Computed values

compound & space group & case & method & remark & result \\
\hline
hydrogenated silicon nitride glass (SiN:H, H atomic fraction 20%) represented by Si$_{44}$N$_{62}$H$_{26}$ & - & one triplet O2 molecule, at rest in the deepest energy well of a single cell, centered 2.13 Å from the closest atom of the undisturbed matrix, with a closest contact of 2.15 Å between O and H & r2SCAN+rVV10 & the glass is a bond-switching model; the search can miss sites where the gas takes an electron or reacts & harmonic wavenumber ν̃ of the highest-frequency guest mode in a rigid glass matrix 1570 cm^-1; harmonic wavenumber ν̃ of the 2nd highest guest mode in a rigid glass matrix 170 cm^-1; 3rd highest guest harmonic frequency in the frozen-host approximation 160 cm^-1; 4th highest harmonic frequency of the guest (host atoms fixed) 140 cm^-1; 5th highest harmonic frequency of the guest (host atoms fixed) 110 cm^-1; 6th highest harmonic frequency of the guest (host atoms fixed) 90 cm^-1 \\
amorphous InGaZnO$_{4}$ (a-InGaZnO$_{4}$) & - & O atom (neighbours Zn at 1.88 Å (which has 4 O), Zn at 1.89 Å (3 O), In at 2.18 Å (6 O); 2.64 Å from the defect) at interstitial H (charge -1; as H on metal; nearest metals Ga at 1.6 Å, Zn at 1.8 Å, Zn at 2.9 Å, Zn at 3.2 Å and Zn at 3.3 Å) & r2SCAN & not checked against measurements; a learned potential made the glass; the structure isn't a minimum in HSE06; usually not the lowest form at this charge; without the cell's charged background, about 0.2 eV higher per unit of positive charge; with the core hole its sign may differ & initial-state ΔBE(O 1s) vs. the O mean in the defect-free film -0.66 eV; initial-state O 1s core-level binding energy shift relative to the same atom in the defect-free structure -1.03 eV \\
delta′-dititanium nitride & - & geometry optimized at the r²SCAN level & PBEsol & - & specific Sharvin conductance, (001) plane 0.325 ×10¹⁵ S/m²; specific Sharvin conductance, (100) plane 0.422 ×10¹⁵ S/m²; specific Sharvin conductance, (110) plane 0.456 ×10¹⁵ S/m²; specific Sharvin conductance, (101) plane 0.415 ×10¹⁵ S/m²; specific Sharvin conductance, (111) plane 0.444 ×10¹⁵ S/m² \\
decomposition of surface-bound Nb(CH$_{3}$)Cl to surface-bound NbCl and CH$_{3}$ on silicon-terminated NbSi$_{2}$(10$\bar{1}$2) & - & - & r2SCAN+rVV10//rev-vdW-DF2 & this method puts whole depositions too far uphill & ΔE$_{r}$ (each adsorbed species calculated separately) -0.67 eV \\
gas-phase DEA reaction PdOBr + e⁻ → PdBr + O⁻ & - & - & B2GP-PLYP-D3(BJ)//ωB97X-D3(BJ) & not checked against measurements & reaction threshold energy from thermochemistry at 0 K 0.92 eV \\
aqueous cleavage of the Si-Si bond of SiH3-SiH3 (a cluster model of silicon) by HF2⁻ with NH4⁺ & - & associative reaction path, 1 M etchant as a preformed complex, 3 added explicit waters & ωB97M-V/C-PCM//B3LYP-D4 & this method missed its lab check; the change with temperature is unreliable & per-bond log10 TST rate (rate in s⁻¹) for 1 M preassociated etchant at T = 80 °C -4.2 \\
gaseous RhCp(PF3) & - & name: (cyclopentadienyl)(trifluorophosphine)rhodium & ωB97X-D3(BJ) & a ground state's spin is unsure & zero-point energy correction 2.575 eV \\
a shorted capacitor of polar (Pca21) ZrO2 (001) between Ni-ended NiSi2(001) electrodes & - & 8 cation planes thick, fluorite-type NiSi2 strained to fit the film, abrupt single-domain model, polarization counted from cubic fluorite & RPBE on r2SCAN+rVV10 geometries & not checked against measurements; the electrode is strained by up to 5.8% & out-of-plane electric field E$_{z}$ inside the film (negative if antiparallel to P) 0.8 MV/cm \\
short-circuited thin-film capacitor of (001)-oriented P4mm BaTiO$_{3}$ contacted by the SrO planes of two SrMoO$_{3}$(001) electrodes & - & 17 cation planes with TiO$_{2}$ outermost, SrMoO$_{3}$ (Pm-3m perovskite) strained to the film's in-plane cell, sharp-interface monodomain model & r2SCAN+rVV10 & not checked against measurements & mid-film ε$_{⊥}$ (vs. bulk clamped to the film's in-plane lattice) -0.7 %; mean cation–anion relative polar displacement along the plane normal in the bulk 0.14 angstrom \\
rutile-phase TiO$_{2}$ containing 1 Al and 1 Ta in place of Ti atoms per 8 formula units & - & most stable candidate in the search, (101) layer of P1 symmetry locked in plane to the RuO$_{2}$ lattice & r2SCAN+rVV10 & not checked against measurements; for one orientation of the dopants & O contribution to the valence band maximum 0.98; Ti contribution to the conduction band minimum 0.89; O contribution to the conduction band minimum 0.06; Ta contribution to the conduction band minimum 0.05 \\
the reaction HCN* → CH* + N* on Ru(0001) & - & - & harmonic transition-state theory on RPBE//rev-vdW-DF2 & - & log10 k$_{f}$(200 °C) in s⁻¹ 6.6; log10 k$_{f}$(300 °C) in s⁻¹ 7.7; log10 k$_{f}$(400 °C) in s⁻¹ 8.5; log10 of the reverse rate constant in s⁻¹ at 300 °C, per site at unit coverages -1.6; log10 of the probability of reaction per surface impingement from the gas at 300 °C 0.0 \\
CH$_{2}$C(CH$_{2}$)NH(a) → CH$_{2}$C(CH$_{2}$)N(a) + H(a) on the Si-terminated (111) face of NiSi$_{2}$ & - & - & optB88-vdW//rev-vdW-DF2 & not checked against measurements & ΔE$_{r}$ (each adsorbed species calculated separately) 0.35 eV \\
AlN (aluminum nitride) & - & germanium substitutional on nitrogen (Ge$_{\mathrm{N}}$), charge 0, spin 1/2, about C1 symmetry, nucleus: Al with 3 N at 1.88 to 1.89 Å and 1 Ge at 2.26 Å, 2.26 Å from the atom with the most spin & HSE06 & the isotropic part lacks core polarization & smallest-magnitude principal component of A(²⁷Al) -13.3 MHz; intermediate-magnitude principal value of the ²⁷Al hyperfine tensor -14.8 MHz; largest-magnitude principal value of the ²⁷Al hyperfine tensor -15.2 MHz \\
reaction Ti(N(CH3)2)2(Cp)* → Ti(N(CH3)2)(Cp)* + N(CH3)2* on Si-terminated C49-TiSi2(021) (axes a < c < b) & - & - & rev-vdW-DF2 & the saddle has no imaginary mode on a rigid slab & length of the breaking Ti-N bond in the transition state 2.63 angstrom; total net Bader charge of the adsorbed species in the TS geometry -0.46 e; ZPE correction to the forward barrier -0.02 eV \\
Si(100)-(2×1), with one OH and one H on each dimer, and every OH on the same side of the row & - & etch step (*Si)2(*SiH)Si(OH) + HCl(g) → (*Si)2SiCl(OH) + *SiH2 (HCl breaking the Si-Si dimer bond), 1.18 nm² cell & ωB97M-V//r2SCAN+rVV10 & r2SCAN+rVV10 missed its lab check on barriers & E(TS) − E(adsorbed state) 1.22 eV; TS energy relative to separated reactants 0.79 eV; reverse barrier 1.86 eV \\
non-crystalline HfO$_{2}$ with 6.7 surface OH groups per square nanometer & - & trichloro(cyclopentadienyl)hafnium adsorbed on a full inhibitor layer of bis(dimethylamino)dimethylsilane (bound by SiMe2(NMe2)2 + H* → SiC4H12N* + C2H7N; 1.7 per nm²), less one molecule per cell,, 1.19 nm² periodic slab model & HSE06-D3(BJ)//r2SCAN+rVV10 & not checked against measurements; includes a rearrangement of the surface; one patch of a glass that a learned potential made & adsorption energy of the intact molecule, negative when bound -1.63 eV \\
F_O defect in a-In-Ga-O (In/Ga = 1/2) & - & O site originally coordinated by Ga (1.84 Å) and two In (2.11 and 2.19 Å) & HSE06 (relaxed in HSE06) & a learned potential made the glass; not checked against measurements; one site in one model & (−1/+1) level's depth below the conduction band minimum -0.21 eV \\
Si dangling bond (backed by two Ge and one Si) with added H near the interface of HfO2/SiO2 on Si0.75Ge0.25(001) strained to Si & - & 0.6 Å into the Si$_{0.75}$Ge$_{0.25}$ from interface 4, lower (001) face of Si$_{0.75}$Ge$_{0.25}$ against SiO$_{2}$ & r2SCAN & one site in one model; shallow levels aren't counted; a lower structure may be missing & stable charge state across the Si$_{0.75}$Ge$_{0.25}$ band gap 0.00 e \\
the gas-phase reaction NbF5(py) → NbF5 + pyridine & - & py: pyridine & a collision-limit estimate on CCSD(T)//PBE0-D3(BJ) & not checked against measurements & common logarithm of an upper bound on the high-pressure-limit rate constant in s⁻¹ at 200 °C 3.5; common logarithm of an upper bound on the high-pressure-limit rate constant in s⁻¹ at 300 °C 6.1; common logarithm of an upper bound on the high-pressure-limit rate constant in s⁻¹ at 400 °C 7.9 \\
gaseous GaMe3(C2H4) & - & name: (ethylene)trimethylgallium & ωB97M-V//ωB97X-D3(BJ) & not checked against measurements & IP_vert 9.20 eV; adiabatic IP 8.16 eV; adiabatic electron affinity E$_{ea}$ 0.34 eV; vertical detachment energy of the anion 1.83 eV \\
GaN (gallium nitride) & P6$_{3}$mc & ordered Be-for-Ga substitution (1 per 8 Ga sites), wurtzite-type, uncharged Ga$_{7}$BeN$_{8}$ cell in space group P3m1, [0001] tensile loading with all other stresses relaxed to zero & r2SCAN & - & transverse strain along [2$\bar{1}$$\bar{1}$0] at 1% tensile strain -0.2 %; transverse strain along [2$\bar{1}$$\bar{1}$0] at 2.5% tensile strain -0.5 %; transverse strain along [2$\bar{1}$$\bar{1}$0] at 5% tensile strain -0.9 %; transverse strain along [2$\bar{1}$$\bar{1}$0] at 7.5% tensile strain -1.3 %; transverse strain along [2$\bar{1}$$\bar{1}$0] at 8.8% tensile strain -1.4 %; transverse strain along [2$\bar{1}$$\bar{1}$0] at 9.4% tensile strain -1.5 % \\
a-InGaZnO (In:Ga:Zn = 2:1:2) with one O atom replaced by F & - & O site with Ga–O = 1.90 Å and Zn–O = 2.05, 2.05, 2.05 Å before defect formation, E$_{F}$ = E$_{CBM}$, chemical potentials from ½F$_{2}$ and ½O$_{2}$ & DD-PBE0 & a learned potential made the glass; not checked against measurements; one site in one model; includes a lasting rearrangement of the glass & energy of formation for charge state -1 0.92 eV \\
zinc blende Ge$_{0.5}$Si$_{0.5}$ & - & magnesium substitutional on silicon (Mg$_{\mathrm{Si}}$), ordered model, q = -2, without phonon-carrier scattering & r2SCAN + T-matrix and Boltzmann transport & this method missed its lab check on dopants that give free carriers; the change in the bonds probably reaches beyond the atoms calculated; the real, disordered material conducts heat much less well & phonon thermal conductivity at 300 K and a defect density of 1 × 10¹⁷ cm⁻³ 127 W m-1 K-1; κ$_{L}$ at 300 K with 1 × 10¹⁸ defects/cm³ 123 W m-1 K-1; lattice thermal conductivity κ$_{l}$ (300 K, 1e19 defects/cm³) 97.6 W m-1 K-1; lattice thermal conductivity at 300 K for a defect concentration of 1 × 10²⁰ cm⁻³ 49.7 W m-1 K-1; lattice thermal conductivity κ$_{L}$ (300 K, 1e21 defects/cm³) 18.2 W m-1 K-1 \\
Si–N bond rupture upon NH$_{3}$ attack on the silicon nitride model compound SiF$_{3}$-NHSiH$_{3}$ in aqueous media & - & 1 M etchant, 3 more waters treated explicitly, associative channel & r2SCAN-D4/SMD//B3LYP-D4 & this method missed its lab check & ΔG$_{TS4}$ relative to the sum of the isolated reactants (Si-N scission, T = 25 °C) -9.4 kJ/mol; relative free energy of the product complex (PC) at 25 °C, with the sum of the isolated reactants set to zero -37.1 kJ/mol \\
dehydrated amorphous SiO$_{2}$ with strained, exposed Si sites and 1.4 free OH/nm² & - & C atom (bonded to 2 H, C and Si) of intact adsorbed Si(nPr)(OMe)3, areal coverage of 0.69 per square nanometer & r2SCAN on r2SCAN+rVV10 geometries & one small patch, and a learned potential made the glass; the surface is metastable, as it has a lower form & ground-state partial charge on C from Bader analysis -0.62 e; net Bader charge of the core-ionized carbon atom, core-hole charge included -1.36 e; increase in the adsorbate's Bader electron population with the core hole (an overestimate of the charge transfer) 0.10 \\
3C-SiC & F-43m & Y on C's site & r2SCAN & this charge state isn't settled & distance between Y and its nearest neighbor C in the +1 charge state 2.45 angstrom; yttrium displacement from the lattice site in the +1 charge state 0.91 angstrom \\
NiAl (nickel monoaluminide) & Pm$\bar{3}$m & randomly distributed Ni vacancies, 24% of Ni sites, equivalent to 11.8 per 100 total lattice sites & PBEsol & - & root mean square deviation (RMSD) of atomic positions from the lattice sites 0.07 angstrom; largest principal strain against the perfect crystal at equal volume (in any cell, uncertain by up to 2 points) 0.2 % \\
Cu native-oxide surrogate, Cu$_{2}$O(100) with 5.6 bridging OH per square nanometer & - & reaction O-H* + Mo(NtBu)2(NMe2)2 → O-Mo(NtBu)(NHtBu)(NMe2)2* (Mo(NtBu)2(NMe2)2 = bis(tert-butylimido)bis(dimethylamido)molybdenum), 1.43 nm² periodic slab model & optB88-vdW//r2SCAN+rVV10 & r2SCAN+rVV10 missed its lab check on barriers; a higher saddle may lie on the way; an unconfirmed saddle & surface reaction barrier starting from the adsorbed state 0.82 eV; TS energy relative to separated reactants -0.57 eV \\
MoO$_{2}$/Mo(321) & - & - & RPBE//rev-vdW-DF2 & the same calculation in rev-vdW-DF2 missed its lab check & adsorption energy ΔE$_{ads}$ (exothermic negative) -6.19 eV; formation energy relative to Mo(s), H$_{2}$O(g) and H$_{2}$(g) -2.60 eV \\
gas-phase dissociation Ta(NEt)I3 → Ta(NEt)I2 + I & - & - & PBE0-D3(BJ)//ωB97X-D3(BJ) & not checked against measurements & bond dissociation energy at 0 K 3.53 eV \\
bcc iron & Im$\bar{3}$m & vanadium on a lattice site & PBEsol & the same calculation in RPBE missed its lab check & elastic dipole P, with P$_{ij}$ = P δ$_{ij}$ (positive for expansion of the host) 3.0 eV \\
theta-TaN & P-6m2 & F on N's site & PBEsol & not checked against measurements & lowest eigenvalue of the elastic dipole tensor (positive for lattice expansion) 4.7 eV; intermediate eigenvalue of the elastic dipole tensor (positive for lattice expansion) 4.7 eV; largest eigenvalue of the defect force-dipole tensor (positive when the defect expands the lattice) 13.1 eV \\